Calculated properties

formula & space group & functional & remark & Debye temperature Θ_D from the average sound velocity [K] \\
\hline
trigonal MgCd4ZnSe6 & P3m1 & PBEsol & - & 195.4 \\
orthorhombic YAuOSe & Cmme & PBEsol & - & 270.0 \\
orthorhombic ZrNb2Pd3Zn6 & Imm2 & PBEsol & - & 263.1 \\
tetragonal Zr2ZnIn & I4/mmm & PBEsol & - & 297.4 \\
monoclinic YScLu4Ta2O14 & C2/m & SevenNet-l3i5 (machine-learned potential) & - & 454.1 \\
orthorhombic La2AlTe & Cmcm & PBEsol & - & 226.4 \\
cubic MgHfPtZn & F-43m & BEEF-vdW & - & 258.8 \\
Sn2Pb2S3Se & Cm & PBEsol & - & 240.5 \\
MgSc2O4 & Imma & PBEsol & - & 613.4 \\
tetragonal VIrAl2 & P4/mmm & PBEsol & - & 401.8 \\
orthorhombic In2Ga2P3Sb & Cmm2 & PET-OMat-S (machine-learned potential) & - & 291.6 \\
Co3V2O8 & P-1 & PBEsol & - & 399.1 \\
hexagonal In3AsO4 & P63 & r2SCAN & - & 190.4 \\
triclinic LuIn2AuO6 & P-1 & PBEsol & - & 338.8 \\
tetragonal RuRhAl2 & P4/mmm & PBEsol & - & 544.8 \\
GdAuF6 & R-3 & r2SCAN & doubtful: it relaxed to a cell whose proportions differ from the given one's by over 8% & 185.4 \\
hexagonal SrCdOTe & P63mc & vdW-DF2 & - & 208.6 \\
CsK3Se2 & P-4m2 & PBEsol & - & 145.9 \\
Pt2MgGa & P4/mmm & PBEsol & - & 283.0 \\
monoclinic TiNb5 & C2/m & PBEsol & - & 250.9 \\
rhombohedral CsRb2Au3P2 & R-3m & PBEsol & - & 128.0 \\
PtAl7 & C2/m & PBEsol & - & 396.9 \\
rhombohedral MgMoBr6 & R-3 & PBEsol & - & 215.2 \\
Ag2Te2Se & C2/m & PBEsol & - & 108.2 \\